crystal, case, method, remark, change in the electron barrier on polarization switching (pointing away from the electrode minus toward it) [eV]
ferroelectric Pca2_1 Hf₀.₅Zr₀.₅O₂(001) film sandwiched between Mo(110) electrodes under short-circuit conditions, "8 cation planes thick, ordered alloy, bcc Mo strained to fit the film, abrupt single-domain model, polarization counted from cubic fluorite, with Ta in place of the metal of the electrode's first plane at its top interface, at the bottom electrode", RPBE on r2SCAN+rVV10 geometries, the same calculation in r2SCAN+rVV10 missed its lab check; includes any change in the interface's bonding, 0.05